DFT results

In₅Sn intermetallic [R32, rhombohedral], neutral O interstitial defect, under +2% of biaxial strain in the (0001) plane, 24-atom cell, Sn-rich by r2SCAN (remark: doubtful: it includes the strain energy of another functional's geometry) -> defect formation energy -1.85 eV
Sr₂OS [R3̄m, rhombohedral], (112̄0) facet, 5.9 Å film by PBE0@PBE -> calculated smallest direct gap 3.347 eV
MnGaGe [P4/nmm], (100) surface, 5.9 Å film by PBEsol -> total magnetic moment per atom 0.97 Bohr magnetons per atom
Pb4Se3S [Pm-3m] by PBE -> cell volume per atom 29.3 Å³ per atom